First-principles data

[r2SCAN+rVV10] P42/nmc tetragonal ZrO2 containing 6.25% silicon on the metal sites, clamped to the polar phase's (001) plane at 0% biaxial strain, in its own lowest orientation, one quasi-random Zr30Si2O64 cell (remark: the tetragonal cell is distorted, and is tetragonal only on average): Q_Bader(Si), mean = 3.31 e, Q_Bader(Zr), mean = 2.69 e, Q_Bader(O), mean = -1.37 e
[r2SCAN+rVV10] polar o-HfO2 with 6.25% of the cations replaced by Si, (001) film at +1% biaxial strain, one quasi-random Hf30Si2O64 cell (remark: the polar phase is strongly distorted): Q_Bader(Si), mean = 3.30 e, Q_Bader(Hf), mean = 2.73 e, Q_Bader(O), mean = -1.38 e